Computed values

amorphous SiO₂ film surface with an areal OH density of 4.1/nm², reaction O-H* + Hf(MeCp)2Me(OMe) → O-Hf(MeCp)2(OMe)* + CH4 (Hf(MeCp)2Me(OMe) = methoxo(methyl)bis(methylcyclopentadienyl)hafnium), 1.45 nm² slab cell, gas phase at 10 Pa by transition-state theory on rev-vdW-DF2//r2SCAN+rVV10 (remark: this method missed its lab check on sticking probabilities; a lower path may exist; one patch of a glass that a learned potential made; the reference surface relaxed to a lower form; the slab has a lower form; with estimated vibrations) → Arrhenius activation energy of the reaction from the adsorbed state at 250 °C 0.66 eV, log10[k(250 °C)/s⁻¹] for the adsorbed precursor state reacting 6.0, base-10 logarithm of the reverse rate coefficient in s⁻¹ at 250 °C -4.9, log10 of the reactive uptake coefficient at 250 °C -0.9